Calculated properties

[r2SCAN meta-GGA] SrAl2ThO6 [I4/mmm], (101) slab: γ_surf = 1.58 J m⁻²
[r2SCAN+rVV10] SnSb2I2 [P-3m1], (10-13) slab: γ_surf = 0.29 J m⁻²